Calculated properties

Task: estimate the transition-state theory on optB88-vdW//r2SCAN+rVV10 result for the reaction O-H* + RuCpEt(CO)2 → O-Ru(C5H5)(CO)2* + C2H6 (RuCpEt(CO)2 = dicarbonyl(cyclopentadienyl)(ethyl)ruthenium) on (0001) surface of β-Si3N4 with 6.0 OH and 6.0 NH groups per square nanometre (1.50 nm² cell, gas at 10 Pa) (remark: r2SCAN+rVV10 missed its lab check on sticking probabilities; the slab has a lower form).
Answer: Arrhenius parameter E_a for the rate constant from the adsorbed state at 250 °C 1.18 eV, decadic logarithm of the rate coefficient in s⁻¹ for reaction out of the adsorbed state at 250 °C 1.1, log10 k_r (reverse reaction, k_r in s⁻¹) at 250 °C -4.6 and log10 γ (γ = reaction probability per collision) at 250 °C -9.6